crystal & space group & system & method & remark & ΔE_sub [eV] \\
\hline
α-PbO2-type GeO2 & - & point defect Pt_Ge, 1 in 16 & r²SCAN & - & 3.76 \\
Hf6N2O & P-31m & Se substituting for N, 1 in 6 & HSE & - & 2.83 \\
hexagonal Mo3NbS2Se6 & P-6m2, hexagonal & point defect Te_Se (site 3 of 3), 1 in 18 & rVV10 & - & 0.71 \\
Nb2W2S5Se3 & Pm & Sb substituting for Se (site 1 of 3), 1 in 6 & HSE06+D3(BJ) & - & 2.05 \\
rhombohedral Cl6Li2Os & R-3, rhombohedral & point defect Ta_Os, 1 in 4 & r²SCAN+D3(BJ) & - & -5.24 \\
hexagonal Ir3Ru & P-6m2, hexagonal & point defect Pd_Ir (next to 12 Ir), 1 in 27 & r²SCAN & - & 0.34 \\
MgCdZn2Se4 & I-42m & Cu substituting for Mg, 1 in 5 & LDA & doubtful: it includes the strain energy of another functional's geometry & 3.25 \\
tetragonal SZr & P4/nmm, tetragonal & point defect Ti_Zr, 1 in 16 & HSE & - & 0.52 \\